First-principles data

r2SCAN+rVV10 run on adsorbate-free (100) surface of Si0.5Ge0.5 with p(2×2)-ordered tilted dimers, Cl atom (bonded to Si of the surface) of reacted TiCl4 (split into Cl3Ti (on Ge and Si) and Cl (on Si)), adsorbed at an areal density of 0.82/nm² (remark: one random arrangement of the alloy; other products may be lower) finished: adsorbate–substrate bond distance d(Cl–Si) = 2.09 Å, height relative to the topmost heavy atom of the surface before adsorption = 1.5 Å